Calculated properties

crystal	space group	case	theory	frequency below which heat is carried (50%) [cm-1]	frequency below which heat is carried (90%) [cm-1]
ZnCoSi2O6	C2/c	at 300 K	r²SCAN+U	68	257
nickelous sulfate	P21/m	for T = 300 K	r²SCAN+U+rVV10	66	174
24R-carborundum	-	for T = 300 K	r2SCAN	171	361
Co20Al3B6	Fm-3m	for T = 600 K	r2SCAN	80	170
IrTaO4	I41md	for T = 600 K	r2SCAN	64	196
TbBi2O4I	P4/mmm	at 300 K	r2SCAN	62	274
Sr6TeSe5	C2/m	for T = 300 K	r²SCAN+rVV10	57	108
Sr6HfO8	Fm-3m	for T = 600 K	r2SCAN	51	154
montebrasite (LiAl(PO4)(OH))	-	for T = 300 K	r2SCAN	101	235
La3NS3	Pnma	for T = 300 K	r2SCAN	49	132
zirconium chloride	P2/c	for T = 300 K	r²SCAN+rVV10	31	136
Mg2GaSbO6	R3	for T = 300 K	r2SCAN	80	157
columbite-type magnesium metavanadate	-	for T = 600 K	r2SCAN	90	326
ScGeNbO6	P42nm	for T = 300 K	r2SCAN	93	241
Hf2ZrN4	Cmcm	for T = 600 K	r2SCAN	104	258
TiRhAs	F-43m	for T = 600 K	r2SCAN	89	161